- La3Rh9P2 (P-3m1): HISS density of electronic states g(E) within roughly 0.4 eV on either side of the Fermi level 0.445 states/eV per atom
- AuLa₂Ge (P2₁/m): r²SCAN density of electronic states g(E) within roughly 0.4 eV on either side of the Fermi level 0.895 states/eV per atom
- Sc4GeAs2Se (P2/m), Ti substituting for Sc (next to 3 As, 1 Ge and 2 Se), 6.25% Ti: GGA-PBEsol density of electronic states g(E) within roughly 0.4 eV on either side of the Fermi level 0.274 states/eV per atom
- technetium(III) chloride (TcCl₃) (C2/m), neutral chlorine self-interstitial, simulation box of 32 atoms: r²SCAN+rVV10 density of electronic states g(E) within roughly 0.4 eV on either side of the Fermi level 0.586 states/eV per atom
- Ti₁₀Si₇ (P-31m), aluminum incorporated on the silicon sublattice (12-fold site), site fraction 1/14: HSE12s density of electronic states g(E) within roughly 0.4 eV on either side of the Fermi level 0.556 states/eV per atom
- InZrSb₂ (Amm2), neutral zirconium-on-antimony antisite defect (5-fold site), simulation box of 24 atoms: r²SCAN density of electronic states g(E) within roughly 0.4 eV on either side of the Fermi level 0.435 states/eV per atom
- 1T-palladium diselenide, neutral palladium monovacancy, simulation box of 27 atoms: DFT-LDA density of electronic states g(E) within roughly 0.4 eV on either side of the Fermi level 0.470 states/eV per atom
- TiHf₂S₂Se₄ (P-3m1), neutral sulfur monovacancy, simulation box of 36 atoms: HSE06+D3(BJ) (remark: doubtful: the average over energy may be far from the value at the Fermi level itself, and can even change the other way) density of electronic states g(E) within roughly 0.4 eV on either side of the Fermi level 0.117 states/eV per atom